Formula & Symmetry & Case & Functional & Remark & Result \\
\hline
rhombohedral TlCaTeI & R3m, No. 160 & neutral interstitial I (I$_{i}$), 28-atom simulation cell & TPSS & doubtful & net spin magnetic moment per cell 0.169 Bohr magnetons; largest local magnetic moment (spin contribution) 0.039 Bohr magnetons \\
CdSiP$_{2}$ chalcopyrite & - & Mn at the Si position (MnSi), 1/10 substitution & SCAN+rVV10 & - & net spin magnetic moment per cell 3 Bohr magnetons; largest local magnetic moment (spin contribution) 3.445 Bohr magnetons \\
monoclinic Ga$_{2}$Ag$_{2}$Se$_{3}$Po & C2, No. 5 & As at the Se position (AsSe) (site 1 of 2), 1/12 substitution & r²SCAN+D4 & doubtful & net spin magnetic moment per cell 0.333 Bohr magnetons; largest local magnetic moment (spin contribution) 0.083 Bohr magnetons \\
alpha-GaCuO$_{2}$ & - & Ru at the Ga position (RuGa), 25% Ru substitution & LDA+U & - & net spin magnetic moment per cell 1 Bohr magnetons; largest local magnetic moment (spin contribution) 0.776 Bohr magnetons \\
monoclinic SnGeO$_{3}$ & P2$_{1}$/c, No. 14 & Sb at the Ge position (SbGe), 1/8 substitution & rev-vdW-DF2 & doubtful & net spin magnetic moment per cell 0.287 Bohr magnetons; largest local magnetic moment (spin contribution) 0.044 Bohr magnetons \\
trigonal Ga$_{6}$In$_{2}$Se$_{7}$S & P3m1, No. 156 & As at the Se position (AsSe) (site 3 of 7), 1/21 substitution & PBEsol+D3(BJ) & doubtful & net spin magnetic moment per cell 0.119 Bohr magnetons; largest local magnetic moment (spin contribution) 0.047 Bohr magnetons \\
monoclinic Ga$_{3}$In$_{5}$As$_{8}$ & Pm, No. 6 & Sn at the As position (SnAs) (site 4 of 8), 1/16 substitution & LDA & doubtful: the moment doesn't fit the electron count, so bands are partly filled on this k-mesh & net spin magnetic moment per cell 0.527 Bohr magnetons; largest local magnetic moment (spin contribution) 0.074 Bohr magnetons \\
rhombohedral Bi$_{2}$Sr$_{3}$ & R$\bar{3}$c, No. 167 & neutral Bi vacancy defect (VBi), 30-atom simulation cell & PBEsol & doubtful: the moment doesn't fit the electron count, so bands are partly filled on this k-mesh & net spin magnetic moment per cell 0.559 Bohr magnetons; largest local magnetic moment (spin contribution) 0.023 Bohr magnetons \\
β-Al2TiO5 & Cmcm & Ni substituting for Al, 12.5% Ni & MS1 & - & net spin magnetic moment per cell 1 Bohr magnetons \\
kononovite (MgNaSO$_{4}$F) & - & neutral antisite Mg on the S sublattice (MgS), 32-atom simulation cell & WC & - & net spin magnetic moment per cell 2 Bohr magnetons; largest local magnetic moment (spin contribution) 0.388 Bohr magnetons \\
MnGa2S2Se2 & C2 & Si substituting for Ga (site 1 of 2), 1 in 10 & r²SCAN & - & net spin magnetic moment per cell 24 Bohr magnetons; largest local magnetic moment (spin contribution) 4.339 Bohr magnetons \\
wolframite-type MoNiO$_{4}$ & P2/c, No. 13 & Be at the Ni position (BeNi), 1/4 substitution & GAM & not the ground state & net spin magnetic moment per cell 6 Bohr magnetons; largest local magnetic moment (spin contribution) 1.525 Bohr magnetons \\
MnGa2SbO8 & Cmmm & In substituting for Ga, 1 in 4 & HISS & - & net spin magnetic moment per cell 4 Bohr magnetons \\
CsBeBr3 & Cmc21 & Se substituting for Br (next to 2 Be), 1 in 18 & r²SCAN & - & net spin magnetic moment per cell 1 Bohr magnetons; largest local magnetic moment (spin contribution) 0.493 Bohr magnetons \\
CdO & P63mc & neutral Cd vacancy (site 1 of 2), 32-atom cell & PBEsol & doubtful: the moment doesn't fit the electron count, so bands are partly filled on this k-mesh & net spin magnetic moment per cell 1.221 Bohr magnetons; largest local magnetic moment (spin contribution) 0.342 Bohr magnetons \\
sulphotsumoite (Bi$_{3}$Te$_{2}$S) & - & Cl at the Te position (ClTe) (6-fold site), 1/12 substitution & rVV10 & doubtful & net spin magnetic moment per cell 0.113 Bohr magnetons; largest local magnetic moment (spin contribution) 0.007 Bohr magnetons \\
Sr2MgMoO6 & P-1 & As substituting for O (site 1 of 3), 1 in 18 & r²SCAN & - & net spin magnetic moment per cell 1 Bohr magnetons; largest local magnetic moment (spin contribution) 0.441 Bohr magnetons \\
KCuHfS3 & Cmcm & Nb substituting for Hf, 1 in 6 & r²SCAN+D3(BJ)-ATM & - & net spin magnetic moment per cell 1 Bohr magnetons; largest local magnetic moment (spin contribution) 0.693 Bohr magnetons \\
LiZrNiIn & F-43m & neutral In vacancy, 32-atom cell & PBEsol & - & net spin magnetic moment per cell 1.074 Bohr magnetons; largest local magnetic moment (spin contribution) 0.098 Bohr magnetons \\
LaAlB2O6 & R-3 & Ca substituting for La, 1 in 4 & r²SCAN+D3(BJ) & - & net spin magnetic moment per cell 1 Bohr magnetons; largest local magnetic moment (spin contribution) 0.048 Bohr magnetons \\
monoclinic Al$_{2}$Ge$_{2}$O$_{7}$ & P2$_{1}$/m, No. 11 & Sb at the Ge position (SbGe) (site 1 of 2), 1/8 substitution & LDA & - & net spin magnetic moment per cell 0.927 Bohr magnetons; largest local magnetic moment (spin contribution) 0.214 Bohr magnetons \\
monoclinic Al$_{4}$GaInAs$_{6}$ & Pm, No. 6 & neutral antisite Ga on the As sublattice (GaAs) (site 5 of 6), 24-atom simulation cell & r²SCAN & doubtful & net spin magnetic moment per cell 0.222 Bohr magnetons; largest local magnetic moment (spin contribution) 0.035 Bohr magnetons \\
kotoite-type Co$_{3}$B$_{2}$O$_{6}$ & - & Cu at the Co position (CuCo) (site 1 of 2), 1/12 substitution & SOGGA11 & not the ground state & net spin magnetic moment per cell 34 Bohr magnetons; largest local magnetic moment (spin contribution) 2.661 Bohr magnetons \\
rutile-type NiF$_{2}$ & - & O at the F position (OF), 1/16 substitution & r²SCAN+rVV10 & - & net spin magnetic moment per cell 1 Bohr magnetons; largest local magnetic moment (spin contribution) 1.807 Bohr magnetons \\
3R β-CuCNS & R3m, No. 160 & Sb at the C position (SbC), 1/8 substitution & PBEsol & doubtful: the moment doesn't fit the electron count, so bands are partly filled on this k-mesh & net spin magnetic moment per cell 0.850 Bohr magnetons; largest local magnetic moment (spin contribution) 0.299 Bohr magnetons \\
rhombohedral Al$_{7}$P$_{3}$As$_{4}$ & R3m, No. 160 & neutral Al vacancy defect (VAl) (site 1 of 7), 56-atom simulation cell & PBEsol & doubtful: the moment doesn't fit the electron count, so bands are partly filled on this k-mesh & net spin magnetic moment per cell 1.202 Bohr magnetons; largest local magnetic moment (spin contribution) 0.299 Bohr magnetons \\
tetragonal NiFr$_{2}$O$_{2}$ & I4/mmm, No. 139 & F at the O position (FO), 1/10 substitution & HLE17 & - & net spin magnetic moment per cell 9 Bohr magnetons; largest local magnetic moment (spin contribution) 1.182 Bohr magnetons \\
antifluorite Mg$_{2}$Ge & Fm$\bar{3}$m, No. 225 & Co at the Mg position (CoMg), 1/32 substitution & r²SCAN & - & net spin magnetic moment per cell 3 Bohr magnetons; largest local magnetic moment (spin contribution) 2.269 Bohr magnetons \\
Na3TaS4 & I-42m & Ca substituting for Na (site 1 of 2), 1 in 15 & LDA & doubtful & net spin magnetic moment per cell 0.000 Bohr magnetons; largest local magnetic moment (spin contribution) 0.000 Bohr magnetons \\
tetragonal Co$_{2}$CsSe$_{2}$ & I4/mmm, No. 139 & Zn at the Co position (ZnCo), 10% Zn substitution & PBEsol+SOC & doubtful: the result may owe much to the strain of another method's geometry & net spin magnetic moment per cell 19.67 Bohr magnetons; largest local magnetic moment (spin contribution) 1.903 Bohr magnetons; highest atom-resolved orbital moment m$_{L}$ in absolute value 0.108 Bohr magnetons \\
triclinic CrCa$_{2}$N$_{3}$ & P$\bar{1}$, No. 2 & Na at the Ca position (NaCa) (site 1 of 2), 1/12 substitution & PBEsol & - & net spin magnetic moment per cell 1 Bohr magnetons; largest local magnetic moment (spin contribution) 0.145 Bohr magnetons \\
W2MoS4Te2 & - & neutral Mo-on-Te antisite (next to 1 Mo and 2 W) in a sheet, 27-atom cell & r²SCAN & - & net spin magnetic moment per cell 2 Bohr magnetons; largest local magnetic moment (spin contribution) 1.834 Bohr magnetons \\